Simulation summary

MnCoNi<sub>2</sub> (space group #25), -1.5% biaxial strain in the (001) plane / GGA-PBEsol (remark: doubtful) / net magnetic moment: 1.03 μB per atom
ZrPt<sub>2</sub>SeTe<sub>5</sub> (space group #156) / HSE / calculated band gap: 0.00 eV
beta-BaZrP<sub>2</sub>O<sub>8</sub> / GGA-PBEsol / formation energy: -2.93 eV per atom
ordered Mg<sub>0.5</sub>Zn<sub>0.5</sub>O (space group #156), -3% uniaxial strain along [0001], other dimensions held / GGA-PBE / mean distance to the nearest neighbour: 1.978 Å / shortest distance from O to its first shell of neighbours: 1.969 Å / longest distance from O to its first shell of neighbours: 1.996 Å
MoP (space group P-6m2), -2% biaxial strain in the (10-10) plane / GGA-PBE / density of states within about 0.2 eV of the Fermi level: 0.412 states/eV per atom / mean Fermi velocity: 5.959 10⁵ m/s / energy relative to the unstrained cell: 17.38 meV/atom / mean in-plane stress, positive in tension: -9.511 GPa
Ag₂InScF₆ (space group Fm3̄m, #225) / vdW-DF-C09 / hole mass (harmonic mean over directions): 0.836 m_e
CuInGeS<sub>4</sub> (space group #82), -2.4% biaxial strain in the (001) plane / GGA-PBE / lattice constant a: 5.494 Å / lattice constant c: 10.51 Å / density: 3.972 g/cm³ / mean distance to the nearest neighbour: 2.305 Å / shortest distance from In to its first shell of neighbours: 2.499 Å / longest distance from In to its first shell of neighbours: 2.499 Å [expt.: unstrained CuInGeS4 (tetragonal): density = 4.02 g/cm³ (directly measured density)]
Rb<sub>2</sub>MnTe<sub>2</sub> (space group #72), at 8 GPa / GGA-PBEsol / longest distance from Te to its first shell of neighbours: 2.617 Å / change in volume: -21.73 %
PbRuP<sub>2</sub> (space group #160), at 4 GPa / AM05 / density of states within about 0.2 eV of the Fermi level: 0.658 states/eV per atom / mean Fermi velocity: 4.449 10⁵ m/s
dolomite CaMgC2O6 (space group R-3) / GGA-PBEsol / lowest optical phonon at the zone centre (negative if imaginary): 150.8 cm⁻¹ / mean electronic relative permittivity: 2.808 / long-wavelength refractive index (mean over directions): 1.676 / birefringence (extraordinary less ordinary index): -0.190 [expt.: refractive index = 1.64 (dolomite, orientation-averaged, visible, relative to air), size of the birefringence = 0.179 (dolomite, at 589 nm, uniaxial negative)]
Zn<sub>2</sub>PBr (space group #160) / LDA / formation energy: -0.45 eV per atom
ordered Sn<sub>0.5</sub>Ge<sub>0.25</sub>Si<sub>0.25</sub> (space group #160), at 0.5 GPa / PET-OMAD-S (machine-learned potential) (remark: without LO-TO splitting) / highest zone-center phonon frequency: 358 cm⁻¹